DFT results

When a surface Y atom (bonded to 5 O, and to Cl of the adsorbate; 1.1 Å below the adsorbate-free surface's top heavy atom; Y-O 2.17 to 2.55 Å, Y-adsorbate Cl 2.91 Å) beside reacted HfCl4 (split into Cl3Hf (on O and Y) and Cl (on Y)) on bare bixbyite Y2O3(111) (coverage 0.52 per nm²) is calculated with r2SCAN ΔSCF on r2SCAN+rVV10 geometries (remark: its lab check passed, but had no case like this; its calibration, in a metal, may not carry over; other products may be lower; less sure for a transition metal in a compound), the Y 3d5/2 binding energy (referenced to the vacuum level of the adsorbate-free surface, calibrated to one measured line) is 161.49 eV.